Calculations on the reaction Mg-O + NH3 → Mg-NH2 + H-O of one molecule with one Mg-O bond in amorphous-phase CaMgSi2O6 (magnesium–oxygen bond of 1.96 Å taken as representative, attacked magnesium with 4 O neighbours, leaving oxygen bonded to 1 Si, 1 Mg and 1 Ca at 104° and 127° to the bond) with r2SCAN on r2SCAN+rVV10 geometries (remark: not checked against measurements; a learned potential made the glass; other bonds change too; the search is unsure in glasses with a metal) yield a ΔE(free molecule + empty glass → pre-reaction complex) of 0.28 eV.
Calculations on an MFM capacitor at V = 0 (film: Pca21 Hf0.5Zr0.5O2 (001), both electrodes: TiN (111) with Ti termination) (8 cation planes thick, ordered alloy, rock-salt TiN strained to fit the film, abrupt single-domain model, polarization counted from cubic fluorite, with Ta in place of all the outermost cations and 1/2 O added for each outermost cation at its top interface, at the bottom electrode) with spin-polarized r2SCAN+rVV10 on geometries relaxed without spin (remark: the same calculation in r2SCAN+rVV10 missed its lab check; includes any change in the interface's bonding) yield an n-type Schottky barrier for P away from the electrode relative to P toward it of 0.51 eV.
Calculations on nitrogen replacing oxygen (NO) in cubic yttrium oxide [Ia-3, cubic] (charge +2, C1 symmetry, local vibrational mode: the only one, mainly a stretch of O-N) with PBEsol at r2SCAN's lattice (remark: its lab check passed, but had no case like this) yield a ν_harm of 1034 1/cm.
With HSE06 on r2SCAN geometries, we obtain for an O atom (bonded to 2 In and 1 Ga; 3.16 Å from the defect) at an O vacancy with one H 2.7 Å away (charge -1; as H on metal; the missing O was bonded to 3 In; the metals nearest to the vacant site are Ga at 1.6 Å, In at 2.1 Å, In at 2.1 Å, In at 2.2 Å and In at 3.9 Å) in amorphous 10:1:1 indium-gallium-zinc oxide (remark: such values missed their lab check; a learned potential made the glass; it may ionize in a larger cell; metals trap two of the electrons, and in HSE06 such forms are almost never as stable as charge +1) a ¹⁷O QCC (C_Q) of 6.71 MHz.
With ωB97M-V/SMD//B3LYP-D4, we obtain for the aqueous cleavage of the Si-P bond of Si(OH)3-PH2 (a cluster model of phosphorus-doped silicon) by F⁻ (3 extra explicit H2O, [etchant] = 1 M, associative pathway) (remark: this method missed its lab check) an electronic energy of the pre-reaction complex with respect to the separated reactants of -61.4 kJ/mol, an electronic energy of TS1 (Si–F bond formation) relative to the isolated reactants of -40.1 kJ/mol, a relative electronic energy of the first intermediate (adduct, separated reactants = 0) of -57.0 kJ/mol, a ΔE(TS2, Si–P cleavage) relative to separated reactants of -36.7 kJ/mol, an E_elec rel. to isolated reactants (2nd intermediate, bond broken, new group on centre) of -59.7 kJ/mol and an electronic energy of the hydrogen-transfer transition state (TS3) referenced to the infinitely separated reactants of -41.1 kJ/mol.
Calculations on a Zn atom (with a share of the trapped electrons; neighbours O at 1.98, 2.01 and 2.09 Å; nearest metal Ga at 2.46 Å; 1.54 Å from the defect) at an O vacancy (charge 0; the missing O was bonded to 1 Ga and 2 Zn; nearest metals Ga at 1.5 Å, Zn at 1.5 Å, Zn at 1.9 Å, Ga at 3.0 Å and Zn at 3.3 Å) in amorphous oxide of Ga and Zn in the atomic ratio 1:2 with LAK ΔSCF on r2SCAN geometries (remark: not checked against measurements; a learned potential made the glass) yield a Zn 2p core-level shift (CLS) from the mean Zn binding energy in the pristine film of -0.08 eV.
With HISS + one-dimensional multiphonon theory with HSE06 coupling, we obtain for As on Si's site next to a vacancy of Si in 4H-SiC [P63mc] (on the quasi-cubic site of Si and the quasi-cubic site of Si, net spin 2 μB at charge -1 and 1 μB at charge -2) (remark: the spin is unsure; from an extrapolated curve; such values missed their lab check badly, and real capture can be far faster) an electron capture cross-section σn at room temperature via direct multiphonon emission, defect charge q = -1 before capture of 2e-20 cm².
Calculations on C2H6 on the (100) surface of iridium with r2SCAN+rVV10//rev-vdW-DF2 (remark: the same calculation in rev-vdW-DF2 missed its lab check on binding energies) yield a harmonic ΔG_ads at 200 °C, 10 Pa of 0.55 eV, a harmonic ΔG_ads at 300 °C, 10 Pa of 0.75 eV and a harmonic ΔG_ads at 400 °C, 10 Pa of 0.94 eV.